Computed values

| compound | space group | method | result |
|---|---|---|---|
| KLi2SrH5 | #123 | r2SCAN | electric field gradient V_zz at K 1.71 ×10²¹ V/m²; quadrupole asymmetry parameter for potassium 0.00; magnitude of the K quadrupole coupling constant 2.49 MHz; highest nuclear quadrupole resonance frequency of potassium 1.24 MHz; electric field gradient V_zz at Li -0.015 ×10²¹ V/m²; quadrupole asymmetry parameter for lithium 0.00 |
| BaCaOsO6 | #149 | r2SCAN | electric field gradient V_zz at Ba -3.21 ×10²¹ V/m²; quadrupole asymmetry parameter for barium 0.00; magnitude of the Ba quadrupole coupling constant 18.3 MHz; highest nuclear quadrupole resonance frequency of barium 9.16 MHz; electric field gradient V_zz at Ca 1.89 ×10²¹ V/m²; quadrupole asymmetry parameter for calcium 0.00 |